Calculated properties

* otherwise H-covered 4H-SiC(11-20), reaction H(g) + F* → HF(g) (abstraction by a radical) at a surface Si atom, with an H-terminated C neighbour, 1.07 nm² supercell: ωB97M-V//r²SCAN+rVV10 (remark: not checked against measurements) energy of adsorption before reaction, with negative values for bound states 0.03 eV, ΔE_rxn from the separated reactants to the separated products 0.89 eV, product-complex energy relative to the separated reactants (products adsorbed, not yet desorbed) 0.63 eV, energy required to desorb the gaseous product 0.25 eV
* hafnon (HfSiO4), complex formed by fluorine replacing oxygen and fluorine replacing oxygen, charge +1, spin 1/2, about C2 symmetry, nucleus: O with 1 Si at 1.63 Å and 2 Hf at 2.12 to 2.26 Å, 3.49 Å from the atom with the most spin, mean of 2 alike: HSE06 (remark: this charge is never the stable one) ¹⁷O isotropic hyperfine coupling constant -1.39 MHz, axial component of the ¹⁷O hyperfine tensor, (A∥ − A_iso)/2 -0.56 MHz, ¹⁷O quadrupole coupling constant -2.86 MHz, nuclear quadrupole coupling asymmetry η 0.89, spin density integrated over the atom's Voronoi cell 0.003 electrons, spin-up minus spin-down p occupation in the atom's PAW sphere 0.002 electrons
* zirconium-doped 2H-MoTe2 (P63/mmc) at a doping level of 5.4×10²⁰ atoms/cm³ (4.17% Mo-site substitution), layered bulk, q = 0 dopants in a periodic supercell, cell fixed at the host r2SCAN+rVV10 lattice, dopant site mm2, spin-orbit coupling not included: TASK on r²SCAN+rVV10 geometries (remark: not checked against measurements; another form is close in energy, and other methods may prefer it) atom-projected weight of Zr at the conduction band edge EC 0.6 %, conduction band edge spin splitting (minority minus majority) 0.080 eV
* HfZrO4 in Pc, Sc on Hf's site next to Si on Hf's site, polar orthorhombic phase, Hf and Zr in alternate (001) planes, charge -1, C1 symmetry, local vibrational mode: the highest of 3, mainly a stretch of O-Si: r²SCAN (remark: its lab check passed, but had no case like this; the structure may be metastable in r2SCAN) ν_harm 885 1/cm, harmonic LVM frequency ω with ³⁰Si instead of ²⁸Si as the defect Si atom 881 1/cm, harmonic LVM frequency with one ¹⁶O located 1.67 Å from the defect Si replaced by ¹⁸O 855 1/cm
* clean Cu(100) surface, N atom (bonded to 2 C and Hf, and to Cu of the surface; one of 3 alike) of intact adsorbed HfCp(NMe2)3, coverage = 0.99/nm2: RPBE ΔSCF on r²SCAN+rVV10 geometries (remark: not checked against measurements) core-level N 1s binding-energy shift (relative to N bonded to 2 C and Hf in gaseous HfCp(NMe2)3, a mean over 3 such atoms, after adding the adsorbate-free surface's work function) 0.33 eV
* corundum-type Ga2O3, interstitial gold atom, growth conditions chosen to minimise the dopant's formation energy, Au chemical potential 0 eV referenced to the element: r²SCAN with HSE06 band edges (remark: a lower state may be missing; not checked against measurements) E_f(q = +1, EF = E_VBM) 4.64 eV, E_f(q = -1, EF = E_VBM) 13.21 eV
* the product complex of the gas-phase protolysis Ir(CH2CHCHCH2)Cp + HI → Ir(CH2CHCHCH2)I + CpH, singlet: PW6B95-D3(BJ)//ωB97X-D3(BJ) (remark: not checked against measurements) enthalpy relative to the separated reactants at 298 K -57.2 kJ/mol
* clean Ir(111) surface, surface Ir atom (bonded to 9 Ir, and to W of the adsorbate; 0.3 Å above the adsorbate-free surface's top heavy atom) beside the adsorbed product of the step WF6 → WF5* + F*, coverage = 0.98/nm2: PBEsol ΔSCF on r²SCAN+rVV10 geometries (remark: its lab check passed, but had no case like this; the product may have lower forms) Ir 4f7/2 core-level binding energy (CLBE, Fermi-level reference, aligned to one measured peak) 60.61 eV, XPS chemical shift of Ir 4f7/2 from the substrate component -0.19 eV
* a-In-Zn-O (cation ratio In:Zn = 1:1), In atom (neighbours O at 2.07, 2.07, 2.22 and 2.33 Å; H at 1.89 Å; nearest metal Zn at 3.08 Å; 1.89 Å from the defect) at an O vacancy holding two H (charge 0; as two H on metals; the missing O was bonded to 2 In and 2 Zn; nearest metals Zn at 2.0 Å, In at 2.1 Å, Zn at 2.5 Å, In at 2.7 Å and In at 3.4 Å): r²SCAN ΔSCF (remark: not checked against measurements; a learned potential made the glass; the structure isn't a minimum in HSE06) In 3d core-level shift (CLS) from the mean In binding energy in the pristine film 0.06 eV
* amorphous Ga-Zn oxide (Ga:Zn = 2:1), O atom (bonded to 2 Ga and 1 Zn; 2.73 Å from the defect) at an O vacancy holding two H (charge 0; as two H on metals; the missing O was bonded to 2 Ga and 2 Zn; nearest metals Zn at 1.7 Å, Ga at 2.0 Å, Ga at 2.2 Å, Zn at 2.4 Å and Zn at 3.5 Å): LAK on r²SCAN geometries (remark: such values missed their lab check; a learned potential made the glass) C_Q(¹⁷O) 4.46 MHz
* the reaction H2* → 2 H* on Rh(211) precovered with 2.2 (MeCp) per nm², 1.78 nm² cell: rev-vdW-DF2 (remark: this method missed its lab check on clean surfaces' barriers; any barrier to entering the layer is left out; no saddle, as the path falls straight to the products) E_max of the proposed path vs. gas-phase reactant -0.35 eV
* Si(110) with adsorbed H covering the rest of the surface, band of the wag of GeH2 bonded to Ge and Si (mixed with the bend of SiH bonded to three Si; one mode per cell) at the reacting site after the step Ge2H6(g) → Ge2H5* + H* (at two bonded surface atoms (bare Si and bare Si)), computational cell 1.3 nm² in area: r²SCAN+rVV10 (remark: not checked against measurements; the product may have lower forms) IR intensity per cell with the field normal to the surface 40 km/mol
* ordered Ga0.5Al0.5Sb in No. 115, tantalum replacing gallium, ordered alloy, elemental reference states for all atomic chemical potentials: r²SCAN+rVV10 with HSE06 band edges (remark: not checked against measurements) midgap formation energy 2.83 eV, equilibrium charge state for a mid-gap Fermi level 0.00 e
* chlorinated α-Al2O3(0001) slab with a terminal Cl density of 5.1 nm⁻² and a bridging OH density of 5.1 nm⁻², C atom (in C4H13N2Si; bonded to 3 H and N; C-N 1.50 Å; one of 2 alike) of the adsorbed product of the step O-H* + SiH(NMe2)3 → O-SiH(NMe2)2* + HNMe2, coverage = 0.73/nm2: PBEsol ΔSCF on r²SCAN+rVV10 geometries (remark: not checked against measurements; the product may have lower forms) chemical shift ΔEb of the C 1s core level relative to C with 3 H and one N as bonded neighbours in an isolated HSi(NMe2)3 molecule 1.21 eV
* non-crystalline In–Ga–Zn oxide with [In]:[Ga]:[Zn] = 3:1:2, Ga atom (bonded to 4 O; to 5 O without the defect; 2.00 Å from the defect) at an O vacancy (charge +2; the missing O was bonded to 1 In, 1 Ga and 1 Zn; nearest metals Zn at 1.8 Å, Ga at 2.0 Å, In at 2.6 Å, In at 3.3 Å and In at 3.4 Å): r²SCAN (remark: such values missed their lab check; a learned potential made the glass; the structure isn't a minimum in HSE06) C_Q (e²qQ/h) of ⁷¹Ga 20.0 MHz, asymmetry parameter of the nuclear quadrupole interaction 0.77
* reaction in water in which HF and H3O⁺ jointly split the Ti–N bond of a Ti(OH)3-NH2 cluster mimicking an oxidized titanium nitride surface, with 3 extra waters treated explicitly, 1 mol L⁻¹ preassembled etchant, metal first coordinates the incoming group: ωB97M-V/SMD//B3LYP-D4 (remark: this method missed its lab check; includes the metal's uptake of water; the metal may hold too few waters) G(product complex) − G(separated reactants) at 25 °C -106.1 kJ/mol